According to HSE06, Co6 Ni1 Pd1 (11-20) (P3m1, #156) (3.8 Å film) (remark: doubtful: the run may have ended in a false, metastable or unconverged electronic or spin state) has a net spin moment of 1.75 μB per atom.
According to r²SCAN+rVV10, Cr3Ru (P4/mmm) (remark: doubtful) has a net spin moment of 0.49 μB per atom.